Q: What does HSE06 give for Zn<sub>Ga</sub>-Mg<sub>Zn</sub> in InGaZnO<sub>4</sub> (P2/m) (Ga and Zn ordered in rows, charge 0, spin 1/2, about C1 symmetry, nucleus: In with 6 O at 2.16 to 2.21 Å, 4.61 Å from the atom with the most spin) (remark: the isotropic part lacks core polarization)?
A: The smallest-magnitude principal value of the ¹¹⁵In hyperfine tensor is -11.5 MHz, the A(¹¹⁵In) principal value (second largest in magnitude) is -12.8 MHz and the largest-magnitude principal value of the ¹¹⁵In hyperfine tensor is -12.9 MHz.

Task: estimate the HSE06 result for V<sub>In</sub> in bixbyite In<sub>2</sub>O<sub>3</sub> (charge 0, spin 1/2, on the In site with 6 O at a mean 2.19 Å, about C2 symmetry, nucleus: In with 6 O at 2.13 to 2.47 Å, 2.47 Å from the atom with the most spin, mean of 2 alike) (remark: the isotropic part lacks core polarization).
Answer: smallest-magnitude principal value of the ¹¹⁵In hyperfine tensor -30.2 MHz, A(¹¹⁵In) principal value (second largest in magnitude) -31.8 MHz and largest-magnitude principal value of the ¹¹⁵In hyperfine tensor -32.3 MHz